DFT results

- LaCu3Se3 (space group R-3): r²SCANh heat of formation -0.99 eV/atom
- Rb5Au3O2 (space group Pbam): r²SCAN+rVV10 calculated density 6.03 g/cm^3, signed distance to the hull of all other phases (positive above) 10 meV per atom, cohesion energy 2.92 eV/atom